Simulation summary

PtNi₇Si₈ in P1̄, Se in dilute solid solution by r2SCAN → ΔH_sol(Se) 1.04 eV, E_sol(Se) at the solubility limit 1.82 eV, relaxation volume of the Se solute 5.8 Å^3